Simulation summary

At the HSE06 hybrid DFT level, TaPb2ScO6 (space group P4/mbm, #127) (-3% strain along [100], no Poisson relaxation) shows an average nearest-neighbor distance of 2.081 Å, a shortest O–X distance (X in the first shell) of 1.977 Å and a d_max from O to its first coordination shell of 2.141 Å.
According to HSE06 hybrid DFT, Cs3SbO4 (space group Imm2, #44) (cell parameters taken from Cs3BiO4) has an average nearest-neighbor distance of 2.243 Å and a mean distance between the antimony site and the 4 closest atoms of 1.890 Å.